DFT results

Q: What does r²SCAN give for Y6In2N (Fm-3m, No. 225)?
A: The d ln μ/d ln V of the magnetic moment μ is 10.4 and the bulk modulus is 61.7 GPa.

Q: What does r²SCAN give for LaFeAl11 (C2/m, No. 12)?
A: The d ln μ/d ln V of the magnetic moment μ is 2.65 and the bulk modulus is 85.0 GPa.

Task: estimate the r²SCAN result for Ga2Al3O8 (C2/m, No. 12).
Answer: d ln μ/d ln V of the magnetic moment μ 0.11 and bulk modulus 191 GPa

Q: What does r²SCAN give for La3ZrZn4 (P4/mmm, No. 123)?
A: The d ln μ/d ln V of the magnetic moment μ is 5.33 and the bulk modulus is 56.4 GPa.

Task: estimate the r²SCAN result for Zr2FeNi (Amm2, No. 38).
Answer: d ln μ/d ln V of the magnetic moment μ 2.18 and bulk modulus 115 GPa

Q: What does r²SCAN give for Y4CoAl (F-43m, No. 216)?
A: The d ln μ/d ln V of the magnetic moment μ is 9.95 and the bulk modulus is 57.6 GPa.

Q: What does r²SCAN give for orthorhombic Ba2DyCu3O7 (remark: 4f moments left out)?
A: The d ln μ/d ln V of the magnetic moment μ is 0.66 and the bulk modulus is 122 GPa.

Task: estimate the r²SCAN result for Zr2Mn3Al (C2/m, No. 12).
Answer: d ln μ/d ln V of the magnetic moment μ 1.18 and bulk modulus 88.5 GPa

Q: What does r²SCAN give for BaCa2Ag (Cmcm)?
A: The d ln μ/d ln V of the magnetic moment μ is 0.35 and the bulk modulus is 18.1 GPa.

Q: What does r²SCAN give for La21Mn8Si7C12 (Fm-3m, No. 225)?
A: The d ln μ/d ln V of the magnetic moment μ is 1.19 and the bulk modulus is 66.4 GPa.

Q: What does r2SCAN+U give for YBiFe2O6 (R3, No. 146)?
A: The d ln μ/d ln V of the magnetic moment μ is 0.14 and the bulk modulus is 134 GPa.

Q: What does r2SCAN+rVV10 give for Y2CoC (Immm, No. 71)?
A: The d ln μ/d ln V of the magnetic moment μ is 0.86 and the bulk modulus is 66.3 GPa.

Task: estimate the r²SCAN result for VZn6 (Fm-3m, No. 225).
Answer: d ln μ/d ln V of the magnetic moment μ 1.48 and bulk modulus 90.6 GPa

Q: What does r²SCAN give for Y2Sc2Si2O (I4/mmm, No. 139)?
A: The d ln μ/d ln V of the magnetic moment μ is 0.40 and the bulk modulus is 98.4 GPa.

Q: What does r²SCAN give for Ba3GaSn2O9 (P-3m1, No. 164)?
A: The d ln μ/d ln V of the magnetic moment μ is 0.29 and the bulk modulus is 151 GPa.

Q: What does r²SCAN give for MnRh5S (P4/mmm)?
A: The d ln μ/d ln V of the magnetic moment μ is 0.66 and the bulk modulus is 217 GPa.